Simulation summary

Ga$_4$GeSb$_2$Se [I$\bar{4}$2m] was studied in HSE06+D3, where its theoretical band gap equals 0.8 eV.
HfPa$_4$Sr$_7$F$_{44}$ [P1] was studied in HSE06, where its theoretical band gap equals 3.9 eV.
Within DD-r2SCANH, geikielite (TiMgO$_3$) [R$\bar{3}$] is found to have a theoretical band gap of 6.2 eV. In experiments on it, the band gap is 3.7 eV (geikielite).
Nb$_6$Ca$_4$O$_{19}$ [I23] was studied in r2SCAN+rVV10, where its theoretical band gap equals 2.5 eV.
Within HSE06, AlInZnO$_4$ [Cmcm] is found to have a theoretical band gap of 3.3 eV.
GaHg$_2$AgS$_4$ [I$\bar{4}$2m] was studied in an optimally tuned hybrid with spin-orbit coupling, where its theoretical band gap equals 1.3 eV.
CuC$_2$N$_3$H$_2$ [P$\bar{1}$] was studied in r2SCAN+rVV10, where its theoretical band gap equals 2.1 eV.
Within HSE06, Zr$_7$SiO$_{16}$ [P1] is found to have a theoretical band gap of 5.6 eV.
InVO4 [Cmcm] was studied in HSE06, where its theoretical band gap equals 4.7 eV.
Within HSE06, As$_2$O$_2$Te [I4/mmm] is found to have a theoretical band gap of 0.0 eV.
Within HSE06, Mg3Al2Si3O12 [Ia-3d] is found to have a theoretical band gap of 7.1 eV. Experimentally, it has a band gap of 8.7 eV (pyrope, 300 K, normal-incidence specular reflectance).
Sn$_7$Ag$_{24}$Fe [Imm2] was studied in r²SCAN, where its theoretical band gap equals 0.0 eV.